First-principles data

rev-vdW-DF2 predicts that solid Hf(C12H24N3)2Cl2 (C12H24N3 has SMILES CC(C)N=C([N-]C(C)C)N1CCCCC1) (molecular crystal, space group P-1, 2 formula units per primitive cell, hypothetical packing copied from the Ti analogue) has a density of 1.552 g/cm³.
harmonic transition-state theory on optB88-vdW//rev-vdW-DF2 predicts that AlF2I* → AlFI* + F* on the Al-terminated Ni2Al3(10-11) surface (remark: the same calculation in rev-vdW-DF2 missed its lab check on barriers) has a log10 of the forward rate constant in s⁻¹ (200 °C) of 6.6, a log10 of the forward rate constant in s⁻¹ (300 °C) of 7.7, a log10 of the forward rate constant in s⁻¹ (400 °C) of 8.6, a log10 of the backward rate constant in s⁻¹ (300 °C, per site at unit coverages) of 10.0 and a log10 of the reaction probability per collision from the gas (300 °C) of 0.0.
DFT-HSE06 gives the lanthanum–titanium complex (LaHf–TiHf) in ordered Hf0.5Zr0.5O2 (space group Pc) (ordered alloy, lowest-energy configuration for each charge state) (remark: the pair may not be bound; the supercell may bias an open shell's anisotropy; its two charges lie on unlike sites or axes; not checked against measurements) a transition level above the valence band top at a hydrostatic volume change of -1.5% (-2/-3) of 5.345 eV, a transition level above the valence band top at a hydrostatic volume change of +1.5% (-2/-3) of 5.189 eV, a transition level above the valence band top at -2% biaxial strain in the (001) plane (-2/-3) of 5.236 eV, a transition level above the valence band top at -1% strain under uniaxial stress along [100] (-2/-3) of 5.242 eV and a transition level above the valence band top at +1% strain under uniaxial stress along [100] (-2/-3) of 5.294 eV.
DFT-r2SCAN predicts that a potassium dopant on a boron site (KB) in cubic BAs (remark: this charge state isn't settled) has a local moment on the K atom (charge +1, in its PAW sphere) of 0.05 μB.
binary-encounter-Bethe (BEB) theory on Hartree-Fock orbitals with an ωB97M-V threshold predicts that gaseous ZnCl(NSi2H6) (name: chloro(disilylamido)zinc) (remark: this method missed its lab check) has a peak total electron-impact ionization cross section of 15.1 Å².
DFT-r2SCAN gives the carbon–hydrogen complex (C_{O}–H_{i}) in o-HfO2 (space group Pca21) (charge +1, at a 3-fold site of O, C1 symmetry, atom: the defect's C, with 1 H, 1 O and 2 Hf as neighbours) a single-atom (Einstein) wavenumber (stiffest axis, with all other atoms held) of 956 cm-1, a single-atom (Einstein) wavenumber (middle axis, with all other atoms held) of 787 cm-1 and a single-atom (Einstein) wavenumber (softest axis, with all other atoms held) of 546 cm-1.
harmonic transition-state theory on rev-vdW-DF2 gives SiI3CH2CHCH2* → SiI2CH2CHCH2* + I* on the Ni/Si-terminated NiSi(010) surface (lattice parameters b < a < c) (remark: this method missed its lab check on barriers) a log10 of the forward rate constant in s⁻¹ (200 °C) of 10.9, a log10 of the forward rate constant in s⁻¹ (300 °C) of 11.3, a log10 of the forward rate constant in s⁻¹ (400 °C) of 11.5, a log10 of the backward rate constant in s⁻¹ (300 °C, per site at unit coverages) of -3.0 and a log10 of the reaction probability per collision from the gas (300 °C) of 0.0.
r2SCAN+rVV10 predicts that zinc cluster containing 3 atoms, supported on titanium(0001) (lowest-energy structure found, unreacted with the surface) (remark: this method missed its lab check; the slab's magnetism may be an artefact) has a binding energy per atom against isolated adatoms (positive if bound) of 0.16 eV, an energy to detach one atom as an isolated adatom of 0.29 eV, an energy per atom relative to the bulk metal of -0.18 eV and a binding energy per atom against free atoms (positive if bound) of 1.87 eV.
optB88-vdW//rev-vdW-DF2 predicts that the transfer of one hydrogen atom from AlH(CH3)2* to the surface, leaving Al(CH3)2*, on Al3Sc(111) (Al/Sc-terminated, 4.3 preadsorbed N(CH3)2/nm²) (cell cross-section 1.16 nm^2) (remark: the same calculation in rev-vdW-DF2 missed its lab check on clean surfaces' barriers; it binds differently on the clean surface) has an energy of the transition state less that on the clean surface, both relative to the gas of 0.20 eV.
DFT-r2SCAN gives an In atom (bonded to 5 O; 3.21 Å from the defect) at an O vacancy with one H 2.2 Å away (charge -1; as H on metal; the missing O was bonded to 3 Ga; the metals nearest to the vacant site are Ga at 1.5 Å, Ga at 1.6 Å, Ga at 2.2 Å, In at 3.2 Å and Ga at 3.4 Å) in amorphous oxide of In and Ga in the atomic ratio 1:5 (remark: not checked against measurements; a learned potential made the glass; metals trap two of the electrons, and in HSE06 such forms are almost never as stable as charge +1; without the cell's charged background, about 0.2 eV higher per unit of positive charge; with the core hole its sign may differ) an initial-state In 1s binding-energy shift (relative to its element's mean in the defect-free film) of 0.20 eV and an initial-state In 1s binding-energy shift (relative to the same atom without the defect) of -0.12 eV.
PBEsol on rescaled r2SCAN geometries gives a free-standing (111) slab, 0.71 nm thick, of cubic Au (space group Fm-3m) (3 layers of atoms, upper face decorated with ordered fluorine adatoms at an areal density of 6.8 nm⁻²) (remark: this method missed its lab check on elements' work functions) a work function (mean of the top and bottom faces) of 6.22 eV.
PBEsol on HSE06 geometries predicts that a C vacancy (charge 0; 0.8 Å into the 4H-SiC from the interface; nearest its centre are O at 0.4 Å, Si at 1.7 Å and Si at 1.9 Å) in a stack of SiO2/4H-SiC(11-20) (remark: atoms' shifts narrowly missed their lab check; one small model of the interface; atoms move off their sites) has an initial-state Si 2p binding-energy shift caused by the defect (one atom 2.8 Å from the defect's centre) of -0.58 eV, an initial-state C 1s binding-energy shift caused by the defect (one atom 2.8 Å from the defect's centre) of -0.30 eV, an initial-state C 1s binding-energy shift caused by the defect (one atom 3.0 Å from the defect's centre, the lower in value of 2 sorts there) of 0.00 eV, an initial-state C 1s binding-energy shift caused by the defect (one atom 3.0 Å from the defect's centre, the higher in value of 2 sorts there) of 0.17 eV, an initial-state O 1s binding-energy shift caused by the defect (one atom 3.1 Å from the defect's centre) of 0.00 eV and an initial-state C 1s binding-energy shift caused by the defect (one atom 3.1 Å from the defect's centre, the lower in value of 2 sorts there) of -0.11 eV.
HSE06 on r2SCAN+rVV10 geometries predicts that Hf0.5Zr0.5O2 (polar orthorhombic Pca2₁) doped with Eu on 12.5% of the cation sublattice and charge-balanced by vacancies on 3.12% of O sites (fully relaxed, one Hf14Zr14Eu4O62 SQS, lowest unconstrained polarization switching pathway found for 32 f.u.) (remark: not checked against measurements) has a switching barrier of 67.8 meV per formula unit.
rev-vdW-DF2//r2SCAN+rVV10 predicts that the reaction PH3(g) → PH2* + H* (dissociative adsorption; PH2 goes to the Ga atom and H to the P atom) at two bonded surface atoms (bare Ga and bare P) on clean GaAs(110) (1.35 nm² cell) (remark: not checked against measurements) has an adsorption energy before reaction (negative if bound) of -0.68 eV and a reaction energy (from the separated reactants to the product) of -0.76 eV.
ωB97M-V//ωB97X-D3(BJ) predicts that the gas-phase abstraction Rh(MeCp)(chd) + CH3 → Rh(cyclo[CH2CHCHCHCHCH])(MeCp) + CH4 (chd: 1,3-cyclohexadiene) has a Eckart tunneling factor at the highest transition state (100 °C) of 4.2, a Eckart tunneling factor at the highest transition state (200 °C) of 2.4, a Eckart tunneling factor at the highest transition state (300 °C) of 1.8 and a Eckart tunneling factor at the highest transition state (400 °C) of 1.5.
r2SCAN on r2SCAN+rVV10 geometries gives a Si atom (bonded to 3 C and Cl) of intact adsorbed SiMe3Cl on bare InP (110) substrate (surface coverage 0.68 nm⁻²) a Bader charge of Si (ground state) of 2.79 e, a Bader charge of Si (with the core hole, counting its charge) of 1.84 e and an adsorbate's gain of Bader electrons with the core hole (which overstates the charge transfer) of 0.14.
RPBE predicts that a 5-atom Sn cluster on H-terminated Ru(0001), H in fcc sites at full monolayer coverage (lowest-energy structure found, unreacted with the surface) (remark: the same calculation in r2SCAN+rVV10 missed its lab check; includes the adatoms' reaction with the surface's H) has a binding energy per atom against isolated adatoms (positive if bound) of -0.03 eV and an energy to detach one atom as an isolated adatom of -0.20 eV.
RPBE on rescaled r2SCAN geometries gives F bound to the C vacancy in hexagonal Ta2AlC (space group P63/mmc) (F in a C vacancy surrounded by 3 Ta and 3 Al, vacancy creation included, F supplied from F2 gas, removed C to pure C) (remark: not checked against measurements; a site further from the vacancy may bind it more) a solution energy (without zero-point energy) of 1.16 eV and a solution energy (with zero-point energy from r2SCAN) of 1.20 eV.
DD-RSH-CAM gives a scandium dopant on an aluminum site (ScAl) in cubic ordered In0.75Al0.25As (space group P-43m) (chemically ordered alloy) an only stable charge of 0.00 e.
transition-state theory with Eckart tunneling on PW6B95-D3(BJ)//ωB97X-D3(BJ) gives gas-phase ligand exchange between SnCl2 and SiH2I2 to form SnClI and SiH2ClI (remark: not checked against measurements) a log10 of the rate constant in cm³ molecule⁻¹ s⁻¹ (100 °C, high-pressure limit) of -19.1, a log10 of the rate constant in cm³ molecule⁻¹ s⁻¹ (200 °C, high-pressure limit) of -18.3, a log10 of the rate constant in cm³ molecule⁻¹ s⁻¹ (300 °C, high-pressure limit) of -17.8 and a log10 of the rate constant in cm³ molecule⁻¹ s⁻¹ (400 °C, high-pressure limit) of -17.4.
r2SCAN ΔSCF on r2SCAN+rVV10 geometries predicts that a C atom (in C2H5OZn; bonded to 2 H, O and C) of the adsorbed product of the step O-ZnEt* + N2O → O-Zn(OEt)* + N2 (earlier: ZnEt2 binds at O-H and loses Et as C2H6) on ZnO(0001) (wurtzite, hydroxylated, 5.6 bridging OH/nm²) (surface coverage 0.92 nm⁻²) (remark: not checked against measurements; the slab has an unscreened polarization field; the product may have lower forms) has a core-level C 1s binding-energy shift (relative to C bonded to 3 H and C in gaseous ZnEt2) of -1.10 eV, an initial-state part of the C 1s shift (relative to C bonded to 3 H and C in gaseous ZnEt2) of 0.04 eV and a final-state (screening) part of the C 1s shift (relative to C bonded to 3 H and C in gaseous ZnEt2) of -1.14 eV.
r2SCAN+rVV10 gives a surface Ge atom (bonded to H and 2 Ge, and to C of the adsorbate; 0.1 Å above the adsorbate-free surface's top heavy atom) beside reacted C2H2 (inserted into a surface Ge-Si bond) on H/Si0.5Ge0.5(100)-(2×1) with two H per dimer, one on each atom (surface coverage 0.82 nm⁻²) (remark: one random arrangement of the alloy; other products may be lower) a bond length Ge-H of 1.54 Å, a shortest bond length Ge-Ge of 2.43 Å, a longest bond length Ge-Ge of 2.44 Å and a bond length Ge-C (to the adsorbate) of 1.95 Å.
optB86b-vdW on r2SCAN geometries gives Ge on Ti's site in TiSi2 (space group Cmcm) (rich limits set by the pure elements or spontaneous vacancies, ignoring other compounds) (remark: not checked against measurements) a solution energy (Ti-rich, Ge from bulk Ge) of 4.72 eV and a solution energy (Si-rich, Ge from bulk Ge) of 3.03 eV.
rev-vdW-DF2 predicts that a bilayer of GaSe-type Ga2SSe (S-Ga-Ga-Se from the bottom) on PtSe2 in AbC BaaB stacking (sites lettered from the bottom, anions in capitals, strained to a common lattice) (remark: not checked against measurements) has an electrostatic potential step (vacuum above minus below) of 312.9 mV, an interlayer shear mode of rigid layers of 15.5 cm-1 and an interlayer breathing mode of rigid layers of 25.9 cm-1.